* Rh₂PtSrO₆ (C2/c): DFT (r2SCAN) isotopically pure average lattice thermal conductivity at 300 K (r2SCAN, BTE) 16.77 W/(m·K), four-phonon scattering fraction for heat-carrying modes at 300 K from the Boltzmann transport equation with r2SCAN 7 %